Simulation summary

Crystal & Space group & Functional & Remark & net spin moment [Bohr magnetons per atom] \\
\hline
Ba2HfMnO6 & Fm-3m & DFT-PBEsol & not the ground state & 0.30 \\
Mn4Pd3Ni & P4/mmm & DFT-PBEsol & - & 2.18 \\